DFT results

We ran DFT-PBEsol on a neutral zinc antisite on the aluminum site in ZnAl2O4 spinel (28-atom cell) (remark: doubtful: the moment doesn't fit the electron count, so bands are partly filled on this k-mesh) and found that its net magnetic moment of the simulation cell (spin only) is 0.870 μ_B and its largest on-site spin moment is 0.118 μ_B.
We ran DFT-HSE06 on antimony substituting for sulfur (site 4 of 4) in ZrSnS4 (P3m1, No. 156) (1 in 16) (remark: doubtful) and found that its net magnetic moment of the simulation cell (spin only) is 1 μ_B.
We ran PBE+U on Ag substituting for Ti in TiSi2O6 (C2) (1 in 4) and found that its net magnetic moment of the simulation cell (spin only) is 1 μ_B and its largest on-site spin moment is 0.153 μ_B.
We ran DFT-PBEsol on iron substituting for tin in cubic BaSnO3 (25% Fe) and found that its net magnetic moment of the simulation cell (spin only) is 4 μ_B and its largest on-site spin moment is 3.206 μ_B.
When carbon substituting for nitrogen (site 1 of 3) in BaSi6N8 (Imm2, No. 44) (12.5% C) is calculated with DFT-PBEsol, the net magnetic moment of the simulation cell (spin only) is 1 μ_B and the largest on-site spin moment is 0.332 μ_B.
We ran DFT-PBE on sulfur substituting for chlorine in rock-salt KCl (Fm-3m, No. 225) (1 in 16) and found that its net magnetic moment of the simulation cell (spin only) is 1 μ_B and its largest on-site spin moment is 0.932 μ_B.
When P substituting for Se (site 2 of 3) in SnSSe (P3m1) (1 in 12) is calculated with PBE+D3(BJ) (remark: doubtful: the moment doesn't fit the electron count, so bands are partly filled on this k-mesh), the net magnetic moment of the simulation cell (spin only) is 0.778 μ_B and the largest on-site spin moment is 0.109 μ_B.
We ran DFT-r2SCAN on iron substituting for zinc (site 2 of 2) in Mg2CdZn2O5 (R3m, No. 160) (25% Fe) (remark: doubtful: the moment doesn't fit the electron count, so bands are partly filled on this k-mesh) and found that its net magnetic moment of the simulation cell (spin only) is 4.321 μ_B and its largest on-site spin moment is 3.786 μ_B.